## PdSi (space group Pnma), freestanding 0.84-nm-thick (100)-oriented thin film, 12 atomic planes, Si termination top and bottom, bulk-truncated d_12(Si–Pd) = 0.97 Å, 300 K, I ∥ [001]
PBEsol on rescaled r²SCAN geometries results
remark: not checked against measurements
ballistic conductance per width (Fermi level shifted by -0.2 eV): 3.70 G₀/nm
ballistic conductance per width (Fermi level shifted by -0.1 eV): 3.22 G₀/nm
ballistic conductance per width (Fermi level shifted by +0.1 eV): 3.74 G₀/nm
ballistic conductance per width (Fermi level shifted by +0.2 eV): 4.31 G₀/nm